When TaO(OH)4(H2O)⁻ (aq) (S = 0 state in an octahedral environment) is calculated with B3LYP-D4/C-PCM with 12 explicit outer waters, the mean Ta–oxo bond distance is 1.796 angstrom, the d_avg(Ta–OH) is 2.024 angstrom, the average Ta–OH₂ bond length is 2.396 angstrom, the average number of H-bonds donated to outer-shell waters is 5 and the average number of hydrogen bonds accepted from outer-sphere water molecules is 7.